| compound | space group | case | functional | distance from the Zn atom to its nearest neighbour, Te (charge -1) [Å] | displacement of the Zn atom from the lattice site (charge -1) [Å] |
|---|---|---|---|---|---|
| rhombohedral Sb2Te3 | R-3m | Zn on Sb's site | r2SCAN+rVV10 | 2.64 | 0.63 |